{"formula": "beta-WB", "sg": "Cmcm", "xc": "r2SCAN + Boltzmann transport", "remark": "this method missed its lab check", "phonon-limited resistivity at 673 K (along a) [μΩ cm]": 41.3, "phonon-limited resistivity at 673 K (along b) [μΩ cm]": 31.0, "phonon-limited resistivity at 673 K (along c) [μΩ cm]": 28.0, "phonon-limited resistivity at 673 K (averaged over directions) [μΩ cm]": 32.5}
{"formula": "Cl occupying the oxygen site in underdense a-InGaZnO4 (ρ = 5.24 g cm⁻³)", "case": "O site, originally CN = 3 with r(O–Ga) = 1.82, 1.89 Å and r(O–Zn) = 2.03 Å", "xc": "HSE06 (relaxed in HSE06)", "remark": "a learned potential made the glass; not checked against measurements; one site in one model", "transition level below conduction band (+1/-1) [eV]": -0.23}
{"formula": "hydroxylated m-HfO2(-111) with terminal and bridging OH coverages of 2.3 and 2.3 nm⁻²", "case": "C atom (in C8H21HfN2O; bonded to 3 H and C; one of 4 alike) of the adsorbed product of the step O-Hf(NEt2)3* + H2O → O-Hf(NEt2)2(OH)* + HNEt2 (earlier: Hf(NEt2)4 binds at O-H and loses NEt2 as HNEt2), adsorbate coverage of 0.76 per nm²", "xc": "r2SCAN ΔSCF on r2SCAN+rVV10 geometries", "remark": "its lab check passed, but had no case like this; the product may have lower forms", "core-level C 1s binding energy (from the vacuum level of the adsorbate-free surface, calibrated to one measured line) [eV]": 289.69}
{"formula": "Mo(N(CH3)2)4 adsorbed on Mo(110) precovered with 3.4 C2H5 per nm²", "case": "slab area 1.75 × 10⁻¹⁴ cm² per cell", "xc": "rev-vdW-DF2", "remark": "this method missed its lab check on clean surfaces", "adsorption energy (negative if bound) [eV]": -2.35}
{"formula": "dissociative electron attachment to gas-phase CBr2I2 yielding I⁻ and CBr2I", "xc": "r2SCAN-D4//ωB97X-D3(BJ)", "remark": "not checked against measurements", "thermochemical threshold energy at 0 K [eV]": -1.60}
{"formula": "Si(100)-(2×1):H with one H per dimer atom", "case": "PH3 adsorbed, 1.18 nm² of surface per supercell", "xc": "transition-state theory on HSE06-D3(BJ)//r2SCAN+rVV10", "remark": "not checked against measurements", "log10 of the rate constant of molecular desorption in s⁻¹ (150 °C)": 12.0, "log10 of the rate constant of molecular desorption in s⁻¹ (250 °C)": 12.4, "log10 of the rate constant of molecular desorption in s⁻¹ (350 °C)": 12.7, "log10 of the rate constant of molecular desorption in s⁻¹ (450 °C)": 12.9}
{"formula": "(101) face of low cristobalite (SiO2) carrying 4.9 NH2 per nm²", "case": "reaction N-H* + SiMe3(NMe2) → N-SiMe3* + HNMe2 (first ligand exchange), slab model with a 1.63 nm² lateral cell", "xc": "r2SCAN+rVV10", "remark": "not checked against measurements; the surface is metastable, as it has a lower form", "adsorption energy before reaction (negative if bound) [eV]": -0.64, "reaction energy (from the separated reactants to the separated products) [eV]": -0.42, "reaction energy (from the separated reactants to the adsorbed products, before desorption) [eV]": -0.84, "desorption energy of the gaseous product [eV]": 0.42}
{"formula": "pristine (100) surface of TiN", "case": "reaction Ru(EtCp)(dmpd) → Ru(dmpd)* + EtCp* (Ru(EtCp)(dmpd) = (2,4-dimethylpentadienyl)(ethylcyclopentadienyl)ruthenium) at a full inhibitor layer of pyridine (bound by pyridine → C5H4N* + ½ H2; 4.5 per nm²), 1.78 nm² surface unit cell, gas-phase pressure of 10 Pa", "xc": "transition-state theory on r2SCAN+rVV10", "remark": "not checked against measurements; from a constrained structure, not a true saddle; the final products' energy is unknown; with estimated vibrations", "log10 of the net rate per site in s⁻¹, ignoring competing reactions (150 °C)": -86.8, "log10 of the net rate per site in s⁻¹, ignoring competing reactions (250 °C)": -70.5, "log10 of the net rate per site in s⁻¹, ignoring competing reactions (350 °C)": -59.3}
{"formula": "gas-phase dissociative electron attachment e⁻ + SiEt2Cl2 → SiEtCl2⁻ + C2H5", "xc": "ωB97M-V//ωB97X-D3(BJ)", "remark": "not checked against measurements", "thermochemical threshold energy at 0 K [eV]": 1.58}
{"formula": "polar Pca2₁ HfO2 with cation-site fractions of 3.12% Al and 3.12% V", "case": "cell and ions relaxed to zero stress, single Hf30AlVO64 SQS cell", "xc": "DFT-PBEsol", "remark": "not checked against measurements", "lattice constant a [Å]": 5.241, "lattice constant b [Å]": 4.998, "lattice constant c [Å]": 5.030}
{"formula": "the gas-phase dissociation Rh(acac)(C4H6) → Rh(acac) + 1,3-C4H6", "case": "acac: acetylacetonato, ligand: butadiene", "xc": "r2SCAN-D4//ωB97X-D3(BJ)", "remark": "not checked against measurements; a ground state's spin is unsure", "bond dissociation energy at 0 K [eV]": 3.39}
{"formula": "PCl3 adsorbed on hydroxylated anatase TiO2(001) with 4.7 × 10¹⁴ terminal OH per cm²", "case": "adsorbed without dissociation, 0.78/nm²", "xc": "ωB97M-V//r2SCAN+rVV10", "remark": "not checked against measurements; the real surface's reconstruction is left out", "adsorption energy (negative if bound) [eV]": -0.58}
{"formula": "non-crystalline In–Ga–Zn oxide with [In]:[Ga]:[Zn] = 5:1:3", "case": "O atom (neighbours Zn at 1.97 Å (which has 4 O), In at 2.13 Å (5 O), In at 2.22 Å (4 O), In at 2.35 Å (6 O); 2.66 Å from the defect) at an O vacancy (charge 0; the missing O was bonded to 3 In and 1 Ga; nearest metals In at 2.0 Å, In at 2.1 Å, In at 2.3 Å, Ga at 2.6 Å and In at 3.5 Å), broadened by 1 eV, energy scale aligned to the experimental peak of ZnO", "xc": "LAK with a full core hole on r2SCAN geometries", "remark": "such values missed their lab check; a learned potential made the glass; it may ionize in a larger cell", "onset of the O K-edge absorption (where the cross-section reaches 0.25 Mb) [eV]": 530.99, "centroid of the O K-edge absorption (over 528 to 548 eV) [eV]": 538.14, "peak energy of the O K-edge absorption (1st of 2 peaks) [eV]": 533.7, "peak energy of the O K-edge absorption (2nd of 2 peaks) [eV]": 535.4}
{"formula": "C2H4* → CH2CH* + H* step on the Al-terminated γ-TiAl(110) slab", "xc": "optB88-vdW//rev-vdW-DF2", "remark": "the same calculation in rev-vdW-DF2 missed its lab check", "activation barrier from the adsorbed reactant [eV]": 0.37, "energy of the transition state relative to the gas-phase reactant [eV]": 0.14}
{"formula": "rhombohedral BaO3Ti", "case": "Cr_Ba defect", "xc": "DFT (r2SCAN)", "local moment on the Cr atom (charge 0, in its PAW sphere) [μB]": 3.25}
{"formula": "dissociation of adsorbed SiF into adsorbed F and Si on the Si-terminated IrSi(011) surface (lattice parameters b < a < c)", "xc": "harmonic transition-state theory on r2SCAN+rVV10//rev-vdW-DF2", "remark": "the same calculation in rev-vdW-DF2 missed its lab check on barriers", "log10 of the forward rate constant in s⁻¹ (200 °C)": 4.8, "log10 of the forward rate constant in s⁻¹ (300 °C)": 6.2, "log10 of the forward rate constant in s⁻¹ (400 °C)": 7.2, "log10 of the backward rate constant in s⁻¹ (300 °C, per site at unit coverages)": 4.2}
{"formula": "a-Si3N4 slab terminated by NH2 (4.3 nm⁻²) and NH (4.3 nm⁻²)", "case": "tetrakis(dimethylamido)hafnium adsorbed on a full inhibitor layer of methanesulfonic acid (bound by MeSO3H + NH2* → CH3SO3* + NH3; 3.4 per nm²), 1.16 nm² of surface per supercell", "xc": "transition-state theory on optB88-vdW//r2SCAN+rVV10", "remark": "not checked against measurements; one patch of a glass that a learned potential made; the slab has a lower form; with estimated vibrations", "log10 of the rate constant of molecular desorption in s⁻¹ (150 °C)": 12.1}
{"formula": "pristine Rh(111)", "case": "O atom (bonded to O, and to Rh of the surface) of intact adsorbed O2, adsorbate coverage of 1.01 per nm²", "xc": "RPBE ΔSCF on r2SCAN+rVV10 geometries", "core-level O 1s binding energy (from the Fermi level, calibrated to one measured line) [eV]": 530.53}
{"formula": "the gas-phase dissociation GeF(NH2)2⁺ → GeF(NH2)⁺ + NH2", "xc": "ωB97M-V//ωB97X-D3(BJ)", "remark": "not checked against measurements", "dissociation energy at 0 K [eV]": 3.84}
{"formula": "reactant complex of the gas-phase protolysis WH2Cp2 + HI → WH2CpI + CpH", "case": "spin-zero state", "xc": "PW6B95-D3(BJ)//ωB97X-D3(BJ)", "remark": "not checked against measurements", "enthalpy at 298 K relative to the separated reactants [kJ/mol]": -32.5}
{"formula": "an isolated pair of neutral Rb and Ru atoms", "case": "lowest electronic state found, relative to the separate atoms", "xc": "scalar-relativistic CCSD(T)", "remark": "not checked against measurements", "interaction energy (1.6 Å apart) [eV]": 12.32, "interaction energy (1.8 Å apart) [eV]": 4.332, "interaction energy (2 Å apart) [eV]": 1.444, "interaction energy (2.2 Å apart) [eV]": 0.506, "interaction energy (2.4 Å apart) [eV]": -0.310, "interaction energy (2.6 Å apart) [eV]": -0.774}
{"formula": "an isolated pair of neutral H and Mo atoms", "case": "lowest electronic state found, head-on collision, by centre-of-mass energy", "xc": "scalar-relativistic LDA", "remark": "not checked against measurements", "distance of closest approach (at 1 eV) [Å]": 1.168, "distance of closest approach (at 3 eV) [Å]": 1.090, "distance of closest approach (at 10 eV) [Å]": 0.931, "distance of closest approach (at 30 eV) [Å]": 0.735, "distance of closest approach (at 100 eV) [Å]": 0.518, "distance of closest approach (at 300 eV) [Å]": 0.3377}
{"formula": "O replacing N in the TiN(001) / a-HfO2 / TiN(001) stack", "case": "at interface 1 in the electrode's terminating plane, bound to 5 Ti, defect density 8.6×10¹³ per cm²", "xc": "DFT-PBEsol", "remark": "one site in one model; not checked against measurements", "formation energy at the electrode's Fermi level (against O2 molecules and N2 molecules) [eV]": -2.30}
{"formula": "alpha-Al2O3", "sg": "R-3c, no. 167", "case": "V_O–Si_Al complex, lowest-energy structure taken separately for each charge", "xc": "DD-r2SCAN", "remark": "not checked against measurements", "transition level above valence band (+1/-1) [eV]": 7.60, "pressure coefficient of the transition level's height above the valence band (+1/-1) [meV/GPa]": 32, "pressure coefficient of the transition level's depth below the conduction band (+1/-1) [meV/GPa]": 18}